First-principles data

According to r2SCAN, HgAs2 in I4122 has a magnetization M of 0.00 μB per atom.
According to r2SCAN+D4, BiI2Cl in Immm, orthorhombic has a magnetization M of 0.00 μB per atom.
At the PBE level, CsPt2AuTe4 in Cmmm shows a magnetization M of 0.00 μB per atom.
According to r2SCAN, Ac7Na3Cs4O14 in P3m1, trigonal has a magnetization M of 0.00 μB per atom.
According to r2SCAN+rVV10, LiCl3·2H2O in P2/m, monoclinic has a magnetization M of 0.00 μB per atom.
At the r2SCAN+rVV10 level, Cs3AgO in P63/mmc shows a magnetization M of 0.00 μB per atom.
At the LDA level, La7Lu in Fm-3m shows a magnetization M of 0.00 μB per atom.
At the r2SCAN+rVV10 level, Rb2Te9 in C2, monoclinic shows a magnetization M of 0.00 μB per atom.